Task: estimate the r2SCAN result for the point defect Vac_C× (next to 2 Nb and 4 Ta) in monoclinic tantalum niobium molybdenum carbide (Ta₅Nb₂MoC₈) (space group C2/m) (32-site supercell).
Answer: avg. 1NN radial relaxation around the defect (+ outward, − inward) 0.043 Å and maximum atomic displacement in the host lattice 0.117 Å

Task: estimate the PBEsol result for the point defect Vac_Ni× (site 2 of 5) in tetragonal Ta-Mn-Ni compound TaMnNi₁₄ (space group P4/mmm) (32-site supercell).
Answer: avg. 1NN radial relaxation around the defect (+ outward, − inward) -0.021 Å and maximum atomic displacement in the host lattice 0.047 Å

Task: estimate the r2SCAN result for the point defect Vac_Mg× (2-fold site) in tetragonal Mg-Au-In compound Mg₇Au₂In (space group I4/mmm) (50-site supercell) (remark: doubtful: a label or description may not fit the structure that was computed).
Answer: avg. 1NN radial relaxation around the defect (+ outward, − inward) 0.036 Å and maximum atomic displacement in the host lattice 0.192 Å

Q: What does r2SCAN give for the point defect Hf_Nb× (next to 4 C and 2 N) in monoclinic C₃Hf₄N₃Nb₂ (space group P2/m) (24-site supercell)?
A: The avg. 1NN radial relaxation around the defect (+ outward, − inward) is 0.007 Å and the maximum atomic displacement in the host lattice is 0.015 Å.

Task: estimate the r2SCAN result for a neutral O vacancy (site 1 of 4) in Al2TaNbO8 (space group C2) (24-atom cell).
Answer: avg. 1NN radial relaxation around the defect (+ outward, − inward) -0.074 Å and maximum atomic displacement in the host lattice 0.328 Å

Q: What does r2SCAN give for a neutral Rh-on-Cd antisite in CdRh2O4 (space group Fd-3m) (28-atom cell)?
A: The avg. 1NN radial relaxation around the defect (+ outward, − inward) is -0.037 Å and the maximum atomic displacement in the host lattice is 0.038 Å.

Q: What does r2SCAN give for the point defect Pt_Mg× in hexagonal magnesium yttrium platinum silicide (Mg₃Y₃PtSi₂) (space group P6̄2m) (27-site supercell)?
A: The avg. 1NN radial relaxation around the defect (+ outward, − inward) is -0.048 Å and the maximum atomic displacement in the host lattice is 0.126 Å.

Task: estimate the r2SCAN result for the point defect Vac_S× (site 2 of 4) in trigonal MgS₄Se₂Zn₅ (space group P3m1) (36-site supercell).
Answer: avg. 1NN radial relaxation around the defect (+ outward, − inward) -0.080 Å and maximum atomic displacement in the host lattice 0.802 Å

Task: estimate the r2SCAN result for the point defect Zn_Pt× in tetragonal Pt-Au-Zn compound PtAu₂Zn (space group P4/mmm) (32-site supercell).
Answer: avg. 1NN radial relaxation around the defect (+ outward, − inward) -0.005 Å and maximum atomic displacement in the host lattice 0.121 Å

Q: What does r2SCAN give for a neutral Ga vacancy (site 2 of 2) in Cu11Ga3 (space group Pm) (28-atom cell)?
A: The avg. 1NN radial relaxation around the defect (+ outward, − inward) is -0.031 Å and the maximum atomic displacement in the host lattice is 0.074 Å.

Task: estimate the r2SCAN result for the point defect Vac_C× (site 1 of 2) in monoclinic C₃N₂Zr₆ (space group C2/m) (33-site supercell).
Answer: avg. 1NN radial relaxation around the defect (+ outward, − inward) 0.064 Å and maximum atomic displacement in the host lattice 0.072 Å

Q: What does r2SCAN give for the point defect Vac_Hf× (site 1 of 4) in rhombohedral CHf₄N₄Nb (space group R3m) (30-site supercell)?
A: The avg. 1NN radial relaxation around the defect (+ outward, − inward) is 0.114 Å and the maximum atomic displacement in the host lattice is 0.132 Å.

Q: What does r2SCAN give for a neutral Zn-on-Al antisite in Zn2CrAl3O8 (space group R-3m) (28-atom cell)?
A: The avg. 1NN radial relaxation around the defect (+ outward, − inward) is 0.129 Å and the maximum atomic displacement in the host lattice is 0.190 Å.

Task: estimate the r2SCAN result for the point defect Va_N× (next to 5 Ti and 1 V) in monoclinic C₂N₂Ti₃V (space group Cm) (32-site supercell).
Answer: avg. 1NN radial relaxation around the defect (+ outward, − inward) 0.087 Å and maximum atomic displacement in the host lattice 0.098 Å

Task: estimate the r2SCAN result for the point defect Vac_Pd× in tetragonal Ti-Ru-Pd compound Ti₈Ru₃Pd (space group P4/mmm) (48-site supercell).
Answer: avg. 1NN radial relaxation around the defect (+ outward, − inward) -0.067 Å and maximum atomic displacement in the host lattice 0.067 Å

Q: What does r2SCAN give for a neutral Sc-on-La antisite in LaScAgGa (space group F-43m) (32-atom cell)?
A: The avg. 1NN radial relaxation around the defect (+ outward, − inward) is -0.270 Å and the maximum atomic displacement in the host lattice is 0.361 Å.